First-principles data

Formula, Symmetry, System, Functional, Remark, Result, lab value
V2O5, No. 2, 6 GPa, r2SCAN, doubtful: two programs disagree under PBEsol, calculated Eg 1.7 eV, V2O5 (Pmmn) at ambient pressure: band gap 2.1 eV
BaMgPd2Zn, I-4m2, -, PBEsol, -, intrinsic resistivity at 300 K 15 micro-ohm cm, -
RbAlC2O6, R-3, -, HSE06, doubtful, CBM effective mass 0.96 m₀, -
CrB-type NbB, Cmcm, -, LDA, -, enthalpy of formation -0.8 eV/atom, -
LaPdHgGa2, No. 119, -, LDA, -, electronic DOS in a window of about ±0.2 eV centered on the Fermi energy 0.626 states/eV per atom, -
Li2KInCl6, R-3, -, rSCAN, doubtful: it includes the strain energy of another functional's geometry, enthalpy of formation -1.8 eV/atom, -
emplectite CuBiS2, -, -, r2SCAN, without LO-TO splitting, top zone-centre optical mode 321 cm-1, -
Ni3Sb, I4/mmm, -, r2SCAN, -, phonon contribution to the basal-plane electrical resistivity at 300 K 15.13 micro-ohm cm; e-ph resistivity at 300 K (I ∥ c) 11.11 micro-ohm cm; λep 0.294; average distance an electron travels between collisions at 300 K 6.191 nm, -
Nb2Mo4RhPt, No. 47, -, PBEsol, -, Debye characteristic temperature from elastic data 381.9 K, -
SbAs3N4O4, No. 1, -, LDA, -, CBM effective mass 0.55 m₀, -
ferroelectric LiTaO3, R3c, +3% uniaxial strain along [0001], PBEsol, -, "lowest zone-center optical phonon frequency (negative if imaginary) 139.8 cm-1; average κL at 300 K 5.451 W/(m K); κL perpendicular to c at 300 K 4.767 W/(m K); mean phonon thermal conductivity κph at 300 K, excluding phonon-isotope scattering 5.459 W/(m K)", "unstrained LiTaO3 (R3c): thermal conductivity 4.04 W/(m K) (congruent, 48.5% Li/(Li+Ta), bulk), thermal conductivity 4.4 W/(m K) (298 K)"
ordered HgS0.5Se0.5, No. 122, -, PBEsol, -, bulk modulus B0 56 GPa, -
Ruddlesden–Popper Sr3Ti2O7, -, -1.6% (001) biaxial strain, HSE06, -, calculated minimum vertical band gap 3.773 eV, -
MgSi2O5, No. 63, -, PET-MAD-S 1.6 (machine-learned potential), -, mean atomic volume 9 Å³ per atom, -
ordered CdSn0.5Si0.5Bi2, No. 82, -, HSE06, -, enthalpy of formation 0.1 eV/atom, -
MnCu8, No. 139, -, PBEsol, not the ground state; without LO-TO splitting, top zone-centre optical mode 247 cm-1, -
ordered Sc0.25In0.5Al0.25N, No. 166, 2 GPa, r2SCAN, -, relative change in volume ΔV/V0 -0.925 %, -
Cs2NaGaBr6, No. 225, lattice parameters set to Cs2NaInBr6 values, r2SCAN, -, low-frequency dielectric constant 11, -
GeSi7, P-4m2, -, PBEsol, -, mean atomic volume 20 Å³ per atom, -
BaMgO2, No. 62, -, r²SCAN+rVV10, doubtful: it includes the strain energy of another functional's geometry, E − E(P4/nmm) 43.06 meV atom⁻¹, -
K4NiSb2S8, P-1, on the lattice of K4NiP2S8, GW (G₀W₀@r²SCAN), -, calculated minimum vertical band gap 2.540 eV, -
Hf2SnS4Se2, No. 164, -, HSE06+D3, -, calculated Eg 1.2 eV, -
AuSbAs, No. 156, -, RPA@r²SCAN, -, enthalpy of formation 0.1 eV/atom, -
ordered InP0.5As0.5, No. 156, -1.2% (0001) biaxial strain, PBEsol, without LO-TO splitting, top zone-centre optical mode 325 cm-1, -